Computed values

Crystal & Theory & Remark & Result \\
\hline
gas-phase ligand exchange Rh(EtCp)(CO)2 + AlH3 → RhH(CO)2 + AlH2(EtCp) & ωB97M-V//ωB97X-D3(BJ) & not checked against measurements & relative enthalpy ΔH of the singlet TS in step 1 of 2 at 298 K (separated reactants as zero) 12.0 kJ/mol \\
metathesis reaction ScBr₃ + SiH₂Cl₂ → ScHBr₂ + SiHBrCl₂ in the gas phase & PW6B95-D3(BJ)//ωB97X-D3(BJ) & not checked against measurements & relative enthalpy ΔH of the singlet TS in step 1 of 2 at 298 K (separated reactants as zero) 32.5 kJ/mol \\
the gas-phase ligand exchange SnH2Cl2 + AlH3 → SnH3Cl + AlH2Cl & r²SCAN-D4//ωB97X-D3(BJ) & not checked against measurements; part of the path wasn't followed, so the barrier may be higher & enthalpy of the singlet transition state relative to the separated reactants at 298 K -63.0 kJ/mol \\
metathesis reaction BBr₃ + TiCl₄ → BBr₂Cl + TiBrCl₃ in the gas phase & CCSD(T)//ωB97X-D3(BJ) & not checked against measurements; its basis overbinds saddles with such heavy atoms, so the barrier is probably too low & relative enthalpy ΔH of the singlet TS in step 2 of 2 at 298 K (separated reactants as zero) 24.6 kJ/mol \\